Calculated properties

Ag4SnBi in #216
functional: DFT (r2SCAN)
elastic shear modulus: 18.6 GPa
Young's modulus: 51.7 GPa
Poisson coefficient: 0.39
density: 9.95 g/cm^3
bulk modulus B: 77.7 GPa
A^U: 0.66

Sr2Pt4Ge3Si in #115
functional: DFT (r2SCAN)
elastic shear modulus: 31.4 GPa
Young's modulus: 86.1 GPa
Poisson coefficient: 0.37
density: 10.3 g/cm^3
bulk modulus B: 111 GPa
A^U: 2.4

K2PbBe2F8 in #166
functional: DFT (r2SCAN)
elastic shear modulus: 22.2 GPa
Young's modulus: 58.0 GPa
Poisson coefficient: 0.31
density: 4.39 g/cm^3
bulk modulus B: 49.6 GPa
A^U: 0.24
experiment: density 4.29 g/cm³ (palmierite type, X-ray diffraction)

Cu15Ti2V3S20 in #111
functional: DFT (r2SCAN)
elastic shear modulus: 23.0 GPa
Young's modulus: 58.6 GPa
Poisson coefficient: 0.27
density: 3.87 g/cm^3
bulk modulus B: 43.1 GPa
A^U: 0.86